Compound, Space group, Method, Bulk elastic modulus [GPa], expt.
Mg3CdZn4O8, Pm, SevenNet-0+D3(BJ) (machine-learned potential), 126, -
Mg2LaCo9, No. 166, PET-OMat-S (machine-learned potential), 111, -
rock-salt PbSe, Fm-3m, PBEsol, 54, bulk modulus = 54.1 GPa (298 K)
rock-salt InSe, Fm-3m, PBE, 51, "bulk modulus = 51.2 GPa (rock-salt, high-pressure phase, extrapolated to zero pressure, powder XRD)"
bcc elemental iron, -, PBE, 193, bulk modulus = 168.3 GPa (300 K)
KTaO3, Pm-3m, MACE-MPA-0 (machine-learned potential), 175, "bulk modulus = 235 GPa (cubic perovskite, adiabatic)"
YInGa2O6, No. 146, MACE-MPA-0 (machine-learned potential), 163, -
CdI2-type platinum(IV) selenide, -, PBE+D3(BJ), 72, -